DFT results

According to r2SCAN+rVV10, SnClF3 [I4mm] has an atomic volume of 18.7 A^3/atom.